DFT results

Q: What does DFT-r2SCAN give for an In atom (bonded to 5 O; to 6 O without the defect; 2.33 Å from the defect) at an O vacancy (charge +2; the missing O was bonded to 1 In and 2 Ga; nearest metals Ga at 2.1 Å, Ga at 2.2 Å, In at 2.3 Å, Ga at 3.2 Å and In at 3.5 Å) in a-InGaO (In:Ga = 2:1) (remark: not checked against measurements; a learned potential made the glass; without the cell's charged background, about 0.2 eV higher per unit of positive charge; with the core hole its sign may differ)?
A: The initial-state contribution to the In 1s binding energy shift from the average over In atoms in the defect-free film is 0.11 eV and the In 1s BE shift (initial state only, same atom, defective minus pristine) is 0.34 eV.

Q: What does DFT-r2SCAN give for an In atom (bonded to 6 O; to 5 O without the defect; 2.59 Å from the defect) at interstitial H (charge +1; as a hydroxyl; nearest metals In at 2.6 Å, In at 2.6 Å, In at 2.6 Å, In at 2.8 Å and In at 3.2 Å) in a-InGaO (In:Ga = 3:1) (remark: not checked against measurements; a learned potential made the glass; includes a lasting rearrangement of the glass; without the cell's charged background, about 0.2 eV higher per unit of positive charge; with the core hole its sign may differ)?
A: The initial-state contribution to the In 1s binding energy shift from the average over In atoms in the defect-free film is -0.06 eV and the In 1s BE shift (initial state only, same atom, defective minus pristine) is 0.20 eV.